{"compound": "Cl1 H2 O2 Tm1", "space_group": "P2₁/m, No. 11", "method": "HSE06", "remark": "4f levels left out", "computed bandgap [eV]": 6.25}